Simulation summary

crystal & space group & case & measured & functional & remark & result \\
\hline
Mg3BiPAs2 & P-6m2 & at 1 GPa & - & PET-OMAD-S+D3(BJ) (machine-learned potential) & without LO-TO splitting & highest optical phonon frequency at Γ 436 1/cm \\
CdAl2O4 & R3m, No. 160 & - & CdAl2O4 (phase not stated): formation enthalpy = -458.8 kcal/mol (298 K) & MACE-MPA-0 (machine-learned potential) & - & enthalpy of formation -2.5 eV atom⁻¹ \\
Mg2LaNi9 & R-3m & +1% biaxial strain in the (0001) plane & - & DFT-PBEsol & - & magnetic moment 0.2 Bohr magnetons per atom \\
rutile GeO2 & - & - & - & WC & - & CBM effective mass 0.19 m_e \\
Sr2CuO3 & Immm, No. 71 & under uniaxial strain of -0.75% in the [010] direction & - & revTPSS & - & electronic density of states near the Fermi level (within about 0.2 eV) 0.119 states/eV per atom \\
ordered Sn0.5Si0.5O2 & Cmmm, No. 65 & under uniaxial strain of -1.6% in the [100] direction & - & DFT-PBEsol & - & lowest zone-centre optic mode frequency (negative when imaginary) 125.0 1/cm; average high-frequency dielectric constant 4.051 \\
PdSeTe & P3m1, No. 156 & - & - & PBE+D3(BJ) & - & electronic density of states near the Fermi level (within about 0.2 eV) 0.446 states/eV per atom; mean carrier speed at the Fermi energy 6.296 10⁵ m/s; Drude ħω_p (rms average over x, y and z) 5.436 eV; Drude ħω_p (ab-plane component) 5.687 eV; c-axis Drude plasma frequency 4.895 eV; direction-averaged ρλ 12.93 10⁻¹⁶ Ω m² \\
WSeTe & P-3m1, No. 164 & 10% unlike-species pairs, P-3m1 ordering & - & revTPSS & doubtful: it includes the strain energy of another functional's geometry & ΔE relative to the P63mc configuration 4.350 meV/atom \\
W3ZrS3Se5 & P3m1, No. 156 & - & - & PBE+D3(BJ) & - & theoretical density 7.896 g/cm³; mean nearest-neighbour distance 2.509 Å; cell parameter a 3.318 Å; c 25.01 Å; mean distance d_avg of the 6 nearest atoms from the Zr site 2.575 Å \\
ordered Cd0.5Zn0.5S & P-4m2, No. 115 & under uniaxial strain of -1% in the [110] direction & - & DFT (LDA) & - & harmonic average of the effective mass of holes over crystal directions 0.301 m_e; energy relative to the unstrained structure 0.303 meV/atom; uniaxial stress σ (positive in tension) -0.404 GPa \\
MgCdSSe & Pmm2, No. 25 & - & - & DFT-PBE & - & elastic-constant Debye temperature TD 234.1 K \\
Fe2Ge & P63/mmc & - & - & MACE-MPA-0 (machine-learned potential) & - & mean atomic volume 12 Å3/atom \\